DFT results

formula; symmetry; case; functional; remark; V/N [Å³ per atom]
hafnium manganese oxide (HfMn₂O₆); P3̄1m; -; r²SCAN+rVV10; not the ground state; 10.2
beryllium zinc oxide (BeZn₃O₄); I4̄2m; pressure: 5 GPa; SevenNet-0 (machine-learned potential); -; 10.4